First-principles data

When Hf2MnFe5B2 in P4/mbm is calculated with r2SCAN, the electrons per atom (filled shells, B 2p) is 2.8 and the band centre from the Fermi level (filled shells, B 2p) is -3.98 eV.